1. TiVCo2Si2 (Pmn21), neutral Ti-on-V antisite, 24-atom cell: PW91 average DOS within approximately ±0.4 eV of the Fermi level 0.785 states/eV per atom
2. TaW3Si8 (P4/mmm), Mo substituting for W (site 2 of 2), 1 in 6: r2SCAN+SOC average DOS within approximately ±0.4 eV of the Fermi level 0.213 states/eV per atom